1. Pb2TiZrO6 [I4mm]: MACE-MPA-0 (machine-learned potential) E_form -2.5 eV/atom